Calculated properties

Nb2Zn3Ga3 (space group Fmmm), spin-orbit: if heavy by phonons alone in r2SCAN, at 300 K → ρph(300 K) 12.76 μΩ·cm, r2SCAN electron mean free path at 300 K, including any spin-orbit correction 12.8 nm
B19 Mg0.5Cd0.5, spin-orbit: if heavy by phonons alone in r2SCAN, at 300 K → ρph(300 K) 6.46 μΩ·cm, r2SCAN electron mean free path at 300 K, including any spin-orbit correction 21.6 nm
cubic Li2PtSi (lithium platinum silicide) (space group No. 216), spin-orbit: if heavy by the Boltzmann equation for a metal (on r2SCAN's electron-phonon coupling, with PBEsol's spin-orbit correction) → ρph(300 K) 10.84 μΩ·cm, electrical resistivity due to phonon scattering at 300 K in the direction of highest conductivity (r²SCAN plus any spin-orbit coupling correction) 10.84 μΩ·cm, resistivity anisotropy ρ_max/ρ_min (r2SCAN, with any spin-orbit correction) 1.00, r2SCAN electron mean free path at 300 K, including any spin-orbit correction 8.2 nm, electron transport relaxation time τtr at 300 K (Drude model, r2SCAN, incl. any SOC correction) 8.1 fs, line resistivity at 8 nm linewidth and 300 K (square cross-section, r2SCAN with any spin-orbit coupling correction) 21.4 μΩ·cm
hexagonal intermetallic MnPd3 (space group No. 194) by phonons alone in PBEsol, with the spins held in order, at 300 K → ρph(300 K) 12.23 μΩ·cm, phonon-limited electron MFP at 300 K 18.5 nm
tetragonal LaTh2H6 (lanthanum thorium hydride) (space group No. 139), spin-orbit: if heavy by the Boltzmann equation for a metal (on r2SCAN's electron-phonon coupling, with PBEsol's spin-orbit correction) → ρph(300 K) 11.86 μΩ·cm, electrical resistivity due to phonon scattering at 300 K in the direction of highest conductivity (r²SCAN plus any spin-orbit coupling correction) 11.37 μΩ·cm, resistivity anisotropy ρ_max/ρ_min (r2SCAN, with any spin-orbit correction) 1.14, r2SCAN electron mean free path at 300 K, including any spin-orbit correction 21.9 nm, electron transport relaxation time τtr at 300 K (Drude model, r2SCAN, incl. any SOC correction) 39.1 fs, line resistivity at 8 nm linewidth and 300 K (square cross-section, r2SCAN with any spin-orbit coupling correction) 26.2 μΩ·cm
cubic intermetallic TaRe2Al (space group No. 225), spin-orbit: if heavy by the Boltzmann equation for a metal (on r2SCAN's electron-phonon coupling, with PBEsol's spin-orbit correction) → ρph(300 K) 15.60 μΩ·cm, electrical resistivity due to phonon scattering at 300 K in the direction of highest conductivity (r²SCAN plus any spin-orbit coupling correction) 15.60 μΩ·cm, resistivity anisotropy ρ_max/ρ_min (r2SCAN, with any spin-orbit correction) 1.00, r2SCAN electron mean free path at 300 K, including any spin-orbit correction 5.2 nm, electron transport relaxation time τtr at 300 K (Drude model, r2SCAN, incl. any SOC correction) 9.6 fs, line resistivity at 8 nm linewidth and 300 K (square cross-section, r2SCAN with any spin-orbit coupling correction) 25.3 μΩ·cm
Hf3C2N (space group Immm), spin-orbit: if heavy by the Boltzmann equation for a metal (on r2SCAN's electron-phonon coupling, with PBEsol's spin-orbit correction) → ρph(300 K) 11.54 μΩ·cm, electrical resistivity due to phonon scattering at 300 K in the direction of highest conductivity (r²SCAN plus any spin-orbit coupling correction) 10.65 μΩ·cm, resistivity anisotropy ρ_max/ρ_min (r2SCAN, with any spin-orbit correction) 1.17, r2SCAN electron mean free path at 300 K, including any spin-orbit correction 12.4 nm, electron transport relaxation time τtr at 300 K (Drude model, r2SCAN, incl. any SOC correction) 12.6 fs, line resistivity at 8 nm linewidth and 300 K (square cross-section, r2SCAN with any spin-orbit coupling correction) 18.6 μΩ·cm
tetragonal intermetallic NiCu3Zn2 (space group No. 123), spin-orbit: if heavy by phonons alone in r2SCAN, at 300 K → ρph(300 K) 3.46 μΩ·cm, r2SCAN electron mean free path at 300 K, including any spin-orbit correction 27.4 nm
hexagonal Zr2BeB3 (zirconium beryllium boride) (space group No. 191), spin-orbit: if heavy by phonons alone in r2SCAN, at 300 K → ρph(300 K) 11.40 μΩ·cm, r2SCAN electron mean free path at 300 K, including any spin-orbit correction 13.5 nm
hexagonal titanium monophosphide (space group No. 194), spin-orbit: if heavy by phonons alone in r2SCAN, at 300 K → ρph(300 K) 27.27 μΩ·cm, r2SCAN electron mean free path at 300 K, including any spin-orbit correction 8.5 nm